DFT results

formula  symmetry  functional  atomic volume [Å^3/atom]
Zn3Sb2  C2/m  PET-OMAD-S (machine-learned potential)  24.3
AgPS2  P4mm  MS2  18.7